r2SCAN meta-GGA gives the (100) surface plane of PtTe5 [Cmmm, orthorhombic] (slab thickness = 4.1 Å) a surface energy of 0.4 J/m². GGA-PBEsol predicts that the (110) surface plane of IrPdCuGa [F-43m, cubic] (slab thickness = 6.3 Å) has a surface energy of 1.9 J/m². r2SCAN+SOC gives HfZrTa4Mo2C6 [Pm, monoclinic] (remark: doubtful: it includes the strain energy of another functional's geometry) an energy of mixing from HfTa2MoC3 and ZrTa2MoC3 in the R3m structure of 0.726 meV/atom. r2SCAN meta-GGA predicts that Sc2Te [I4/mmm] has a volume of 23 Å³ per atom. r2SCAN meta-GGA predicts that a neutral O interstitial in Pd2AuSn [P4/mmm] (32-atom cell) has a largest shift of a host atom of 0.326 Å. GGA-PBEsol predicts that a (110)-cut slab of YScPd2 (thickness ≈ 7 Å) has a work function of 3.5 eV. HSE06 hybrid DFT gives the (001) surface plane of MgFeF4 [C2/c, monoclinic] (slab thickness = 7.1 Å) an ionization potential of 6.4 eV. r2SCAN meta-GGA predicts that a neutral zinc-on-scandium antisite (Zn_Sc) in Sc4CdZnO8 [F-43m, cubic] (28-atom supercell) has a mean outward shift of the defect site's first shell of neighbours of -0.008 Å and a largest shift of a host atom of 0.068 Å.